Crystal	Symmetry	Case	Method	Remark	Base-10 logarithm of the number of vacancies per host atom needed to bind half of the boron atoms at 100 °C	Base-10 logarithm of the number of vacancies per host atom needed to bind half of the boron atoms at 400 °C	Base-10 logarithm of the number of vacancies per host atom needed to bind half of the boron atoms at 800 °C
Ni	#225	B–vacancy complex, ferromagnetic	r2SCAN on rescaled RPBE geometries	not checked against measurements; this functional tends to overestimate metals' moments	-17.1	-10.4	-7.2